Task: estimate the MACE-MPA-0 (machine-learned potential) result for Y2AsO2 [I4/mmm].
Answer: C11 127.2 GPa, C12 76.28 GPa, C13 34.21 GPa, C33 79.45 GPa and C44 -8.35 GPa

Q: What does GGA-PBEsol give for tetragonal scheelite LuNbO4 (remark: doubtful: the cell is unstable against strain in DFT)?
A: The C11 is 281.3 GPa, the C12 is 131.7 GPa, the C13 is 72.37 GPa, the C33 is 227.2 GPa and the C44 is 33.03 GPa.

Task: estimate the GGA-PBEsol result for CoPdPt2N [P4/mmm] (remark: doubtful: the cell is unstable against strain in DFT).
Answer: C11 353.6 GPa, C12 171.7 GPa, C13 193.0 GPa, C33 329.2 GPa and C44 59.39 GPa

Q: What does GGA-PBEsol give for BaSiF6 [R-3]?
A: The C11 is 30.23 GPa, the C12 is 4.80 GPa, the C13 is 2.03 GPa, the C33 is 43.09 GPa and the C44 is 15.24 GPa.

Q: What does GGA-PBEsol give for TiNbMoSi5 [P4/mmm] (remark: doubtful: the cell is unstable against strain in DFT)?
A: The C11 is 124.7 GPa, the C12 is 186.7 GPa, the C13 is 131.4 GPa, the C33 is 217.5 GPa and the C44 is 37.78 GPa.

Q: What does SevenNet-l3i5 (machine-learned potential) give for Ba2CdWO6 [I4/m]?
A: The C11 is 174.8 GPa, the C12 is 77.92 GPa, the C13 is 88.56 GPa, the C33 is 181.7 GPa and the C44 is -198.7 GPa.

Task: estimate the GGA-PBEsol result for Sn2Ge7Si3 [P3m1] (remark: doubtful: two programs disagree under PBEsol).
Answer: C11 128.4 GPa, Poisson's ratio (Voigt–Reuss–Hill average) 0.226 and theoretical Vickers hardness (Hv, empirical model) 6.568 GPa

Q: What does HSE give for VNbC [R3m] (remark: doubtful: the cell is unstable against strain in DFT)?
A: The C11 is 313.4 GPa, the C12 is 150.1 GPa, the C13 is 177.1 GPa, the C33 is 315.5 GPa and the C44 is -154.2 GPa.